r²SCAN run on Ni4Cu3Si (space group #139) finished: spin polarization of the current (negative for minority spin) = 0.00 %, minimum plasma energy ħω_p over all directions = 4.79 eV, largest principal value of the plasma frequency tensor = 6.43 eV, ρλ figure of merit = 9.7 10⁻¹⁶ Ω m², ρλ along the best axis = 6.9 10⁻¹⁶ Ω m², resistivity scaling figure of merit ρ_0 × λ (worst axis) = 12.1 10⁻¹⁶ Ω m²
r²SCAN run on YCu4Si3 (space group #123) finished: spin polarization of the current (negative for minority spin) = 0.00 %, minimum plasma energy ħω_p over all directions = 5.27 eV, largest principal value of the plasma frequency tensor = 6.40 eV, ρλ figure of merit = 11.9 10⁻¹⁶ Ω m², ρλ along the best axis = 10.8 10⁻¹⁶ Ω m², resistivity scaling figure of merit ρ_0 × λ (worst axis) = 14.6 10⁻¹⁶ Ω m²
r²SCAN run on FeGaAl (space group #129) finished: spin polarization of the current (negative for minority spin) = 0.00 %, minimum plasma energy ħω_p over all directions = 0.84 eV, largest principal value of the plasma frequency tensor = 0.91 eV, ρλ figure of merit = 245.8 10⁻¹⁶ Ω m², ρλ along the best axis = 239.0 10⁻¹⁶ Ω m², resistivity scaling figure of merit ρ_0 × λ (worst axis) = 260.8 10⁻¹⁶ Ω m²
r²SCAN run on Tb2ZrAl9 (space group #123) finished: spin polarization of the current (negative for minority spin) = 0.00 %, minimum plasma energy ħω_p over all directions = 5.11 eV, largest principal value of the plasma frequency tensor = 5.33 eV, ρλ figure of merit = 17.3 10⁻¹⁶ Ω m², ρλ along the best axis = 16.4 10⁻¹⁶ Ω m², resistivity scaling figure of merit ρ_0 × λ (worst axis) = 19.4 10⁻¹⁶ Ω m²